r2SCAN on HSE06 geometries run on HfZrO4 (Pc), N on O's site next to N on O's site, polar orthorhombic phase, Hf and Zr in alternate (001) planes, charge +1, spin 1/2, on the O site with 1 Hf and 2 Zr at a mean 2.11 Å and the O site with 1 Hf and 2 Zr at a mean 2.11 Å, about C1 symmetry, nucleus: N with 1 N at 1.36 Å, 1 Zr at 2.06 Å and 1 Hf at 2.16 Å, part of the defect and with the most spin (remark: in a test radical the isotropic part was over 25% off the all-electron value) finished: isotropic part of the nitrogen-14 hyperfine tensor = 34.6 MHz, axial part b of the ¹⁴N hyperfine interaction (A∥ = a_iso + 2b) = 27.7 MHz
transition-state theory with Eckart tunneling on CCSD(T)//ωB97X-D3(BJ) run on gas-phase reaction Mo(OH)2Cl3 + H2O → Mo(OH)3Cl2 + HCl (remark: the same calculation in ωB97M-V missed its lab check on rates; its basis overbinds saddles with such heavy atoms, so the barrier is probably too low) finished: log10 rate constant (cm3 molecule-1 s-1, 100 °C, high-P limit) = -16.2, log10 rate constant (cm3 molecule-1 s-1, 200 °C, high-P limit) = -15.8, log10 rate constant (cm3 molecule-1 s-1, 300 °C, high-P limit) = -15.4, log10 rate constant (cm3 molecule-1 s-1, 400 °C, high-P limit) = -15.2
rev-vdW-DF2 run on reaction Sc(N(CH3)2)3* → Sc(CH3NCH2)(N(CH3)2)2* + H* on Al/Sc-terminated Al3Sc(111) precovered with 10.3 Sc per nm², 2.03 nm² of surface per periodic cell (remark: the program warned about an electronic state) finished: C-H separation at the saddle point for the dissociating bond = 1.54 Å, magnitude of the imaginary vibrational wavenumber at the saddle point, slab kept rigid = 1013 cm^-1, Bader charge on the adsorbate in the transition state (net) = -1.44 e, ΔZPE‡ (forward) = -0.18 eV
CCSD(T)//ωB97X-D3(BJ) run on gas-phase insertion pathway from MoOCl3 + SiF2 to MoO(SiClF2)Cl2 (remark: the same calculation in ωB97M-V missed its lab check on transition metals' reaction enthalpies) finished: heat of reaction ΔH at 298 K = -167.2 kJ mol⁻¹
DFT (r2SCAN) run on interstitial Ge in PSG, P/Si = 0.125, total charge 0, sample mean over the set of cells (remark: not checked against measurements; the glass is a bond-switching model; a lower path may be missing) finished: migration barrier over 10 Å from the lowest-energy site = 2.46 eV
LAK on r2SCAN geometries run on indium gallium oxide (amorphous, 3 In per 1 Ga), H atom (of a hydroxyl; nearest O at 0.987 and 1.56 Å; its O has Ga at 1.99 Å (which has 6 O), In at 2.13 Å (4 O)) at interstitial H (charge -1; as a hydroxyl; nearest metals Ga at 2.7 Å, Ga at 2.7 Å, In at 2.8 Å, In at 2.8 Å and Ga at 3.2 Å) (remark: such values missed their lab check, which had only other elements; a learned potential made the glass; metals trap two of the electrons, and in HSE06 such forms are almost never as stable as charge +1; includes a lasting rearrangement of the glass) finished: ²H quadrupole coupling C_Q (eQV_zz/h) = 0.211 MHz, quadrupolar asymmetry = 0.09
r2SCAN+rVV10 run on one adsorbed rhodium atom at a step with a triangular microfacet (B type) on the (111) surface of aluminum (remark: the adatom is metastable, as it's lower once it enters or rearranges the surface) finished: distance to the nearest Al atom at the step's foot = 2.29 Å, absolute Hirshfeld spin magnetic moment at the base of the step = 0.00 Bohr magnetons
rev-vdW-DF2//r2SCAN+rVV10 run on CoCp(CO)2 adsorbed on bare rutile TiO2(110), non-dissociative adsorption, θ = 0.87 nm⁻² (remark: not checked against measurements; depends on the slab's thickness) finished: adsorption energy (negative if bound) = -0.88 eV
r2SCAN + T-matrix run on diamond (C), substitutional Ba, charge state q = 0 (remark: not checked against measurements) finished: lowest phonon resonance frequency (sharp or broad resonance) in the scattering phase shifts = 5.4 THz
DFT (PBEsol) run on MoSi2 (I4/mmm), chemical (antisite) disorder, S = 0.76, where S = 1 is full order and S = 0 a random alloy, magnetic moments started ferromagnetic (remark: relaxed without spin) finished: ρ = 6.14 g/cc, volumetric strain with respect to the ideal crystal with an equal number of sites (error bar of at least 0.5 percentage points) = 3.4 %
LAK on r2SCAN geometries run on indium zinc oxide (amorphous, 2 In per 1 Zn), In atom (bonded to 6 O at 2.09 to 2.55 Å), defect-free, melt-quenched sample 6 (remark: such values missed their lab check, which had only other elements; a learned potential made the glass; the sign means little, as η is near 1) finished: ¹¹⁵In quadrupolar coupling constant C_Q = -243 MHz
RPBE//rev-vdW-DF2 run on reaction AlCpCl2* → AlCl2* + (Cp)* on Al-terminated NiAl(100) (remark: this method puts whole depositions too far uphill; an adsorbate's ring lies on the surface, and has nearly left its metal) finished: energy of reaction with all species adsorbed separately = -0.60 eV
DFT (r2SCAN) run on 4H-SiC (P63mc), Si on C's site next to a vacancy of C, on the quasi-cubic site of C and the quasi-cubic site of C, net spin 0 μB at charge +2 and 1 μB at charge +1 (remark: such energies were too low in their lab check) finished: E_em for electron capture at q = +2 (vertical, if radiative) = 1.33 eV, E_opt (vertical), electron photoionization to the conduction band from charge +1 = 2.28 eV, photon energy of vertical emission on hole capture at charge +1, if radiative = 0.33 eV, vertical optical transition energy for hole ionization at q = +2 = 1.27 eV
LAK ΔSCF on r2SCAN geometries run on TaN(001)–amorphous Al2O3–TaN(001) junction, Ta atom (bonded to 6 N at 2.13 to 2.30 Å; 4.4 Å into the electrode from the electrode's outer plane) in a stack (remark: atoms' shifts narrowly missed their lab check; one small model of the interface; the stack has a lower, rebuilt form) finished: shift in Ta 4f core-electron binding energy (CEBE) on going from TaF5 gas (vacuum-level zero) to the solid (Fermi-level zero) = -11.71 eV, shift in Ta 4f binding energy from its average over the electrode's interior tantalum atoms = -0.03 eV
PBEsol on HSE06 geometries run on wurtzite AlN (P63mc), Ge–Hf defect pair (Ge(Al)–Hf(Al)), charge -1, spin 1/2, about Cs symmetry, nucleus: Al with 4 N at 1.87 to 1.90 Å, 3.01 Å from the atom with the most spin, mean of 2 alike (remark: the isotropic part lacks core polarization) finished: ²⁷Al isotropic hyperfine coupling constant = 10.0 MHz, b(²⁷Al) = (A_∥ − A_iso)/2 = 1.41 MHz
DFT (r2SCAN) run on indium zinc oxide (amorphous, 1 In per 5 Zn), 10 O atoms (those within 4 Å of the defect) at an O vacancy (charge +2; the missing O was bonded to 1 In and 2 Zn; nearest metals In at 2.1 Å, Zn at 2.3 Å, Zn at 2.4 Å, Zn at 3.1 Å and Zn at 3.1 Å) (remark: not checked against measurements; a learned potential made the glass; without the cell's charged background, about 0.2 eV higher per unit of positive charge) finished: average initial-state O 1s core-level binding energy shift relative to the same atoms in the defect-free structure = 0.09 eV